BaCaInN (Cmcm) / r2SCAN+rVV10 / N 2p orbital occupancy per atom 4.8 / occupied N 2p band center relative to the Fermi level -1.16 eV
BaS2 (barium disulfide) (C2/c) / r2SCAN+rVV10 shifted to the HSE06 gap / refractive index along c* at a wavelength of 589 nm 2.10 / RI at 589 nm (along b) 2.20 / index of refraction along a at a wavelength of 589 nm 2.51
PdPtB (P2/m) / r2SCAN / bulk modulus B 209 GPa
HfNb3C4 (Cmmm) / r2SCAN / average interband ε₂ between 800 and 2500 nm 18
BiVO4 (BVO) (C2/c) / r2SCAN (remark: elastically unstable) / elastic constant C46 -4.1 GPa
La3Ga5NbO14 (C2) / r2SCAN shifted to the HSE06 gap / RI at 589 nm (almost normal to the bc plane) 1.98 / RI at 589 nm (along b) 1.99 / n(589 nm) at 3° from c 2.42
Sr3Pd2Zn9 (Immm) / r2SCAN / Sr 4d PDOS at EF (states/eV/Sr atom) 0.69 / Pd 4d PDOS at EF (states/eV/Pd atom) 0.18 / Zn 3d PDOS at EF (states/eV/Zn atom) 0.007
BaSrNiWO6 (F-43m) / r2SCAN+U / elastic constant C11 243 GPa / elastic constant C12 104 GPa / elastic constant C44 89.1 GPa
Li4CrSiO6 (C2) / r2SCAN+U / cell volume per atom 8.0 Å³ per atom
SnVS2 (R-3m) / r2SCAN / EFG Vzz (S) 3.44 ×10²¹ V/m² / electric field gradient asymmetry η at the sulfur nucleus 0.32 / magnitude of the S quadrupole coupling constant 5.78 MHz / position of the highest-frequency peak in the sulfur NQR spectrum 2.94 MHz
Tl4HfS4 (P-1) / r2SCAN+rVV10 / formation energy relative to the convex hull 0.0 meV/atom / cohesive energy (E_coh) 4.10 eV/atom / D_calc 7.93 g/cm^3 / DFT+SOC formation energy -0.888 eV/atom
YP2O7 (Pa-3) / r2SCAN / bulk modulus B 89 GPa
C4H10CoKN2O7 (P2/c) / r2SCAN+U+rVV10 / mh at 17° to the (100) plane normal 3.3 m0 / b-axis hole mass mh,b 4.5 m0 / hole effective mass at 17° from the c axis 23 m0
Se2S (P1) / r2SCAN+rVV10 / Se–S nearest-neighbor distance 2.20 angstrom / smallest selenium–selenium separation d_min 2.35 angstrom
Ca3Mg2In9 (Immm) / r2SCAN / formation energy per atom -0.39 eV/atom
BiMnPaO6 (P312) / r2SCAN+U / formation energy per atom -2.38 eV/atom